Computed values

With r²SCAN ΔSCF on r²SCAN+rVV10 geometries, we obtain for a surface Ti atom (bonded to 8 Si, and to As of the adsorbate; level with the adsorbate-free surface's top heavy atom) beside intact adsorbed AsH3 on clean (001)-oriented C54 TiSi2 surface (surface coverage 0.64 nm⁻²) (remark: its lab check passed, but had no case like this; the thin slab distorts; the surface is metastable, as it has a lower form; at best metastable, as a reacted form is lower) a XPS chemical shift of Ti 2p3/2 from the substrate component of 0.38 eV, an initial-state Ti 2p3/2 chemical shift referenced to the substrate signal of 0.68 eV and a core-hole screening contribution to the Ti 2p3/2 BE shift relative to the substrate signal of -0.30 eV.